Calculations on F on N's site in BN (F-43m) (neutral) with DFT (PBEsol) (remark: from a small supercell, whose images affect the defect strongly) yield a d_NN(F–B) of 1.61 Å and a 2nd to 4th shortest F–B interatomic distance of 1.90 Å.